Calculated properties

We ran r2SCAN on LaAsN2 in #14 and found that its volume is 16.3 A^3/atom.
When YPt3Be2 in #191 is calculated with r2SCAN, the volume is 14.9 A^3/atom.
When AlBPN in #156 is calculated with HSE06, the volume is 11.4 A^3/atom.
We ran r2SCAN on Ga8Al7Ge2SiAs14 in #42 and found that its volume is 22.8 A^3/atom.
We ran r2SCAN on sodium orthotantalate in #91 and found that its volume is 12.0 A^3/atom.
When OsC2O2I2 in #61 is calculated with r²SCAN+rVV10, the volume is 23.8 A^3/atom.
We ran r²SCAN+rVV10 on KSi25P5 in #44 and found that its volume is 20.4 A^3/atom.
When PbGd8O13 in R-3m is calculated with r2SCAN, the volume is 14.5 A^3/atom.
We ran r2SCAN on Cr4C3 in #12 and found that its volume is 9.8 A^3/atom.
When CaPt2Al in #194 is calculated with PBEsol, the volume is 18.7 A^3/atom.
When B7AsO12 in P21/c is calculated with r2SCAN, the volume is 12.7 A^3/atom.
When RuOs in #51 is calculated with r2SCAN, the volume is 13.7 A^3/atom.